First-principles data

Formula  Symmetry  Method  Volume [Å³ per atom]
SrHgSn  P6₃mc, hexagonal  r²SCAN+SOC  29.2